First-principles data

Within r²SCAN, Al substituting for Si at the Σ11 (113)[1-10] symmetric tilt grain boundary in fluorite NiSi2 (most stable site, one solute atom per 0.72 nm²) is found to have a d_min(Al-Ni) at the Al solute of 2.46 Å, a d_min(Al-Si) at the Al solute of 2.49 Å, a net Bader charge of the Al solute of 2.04 e and an Al solute Voronoi volume of 15.6 Å^3.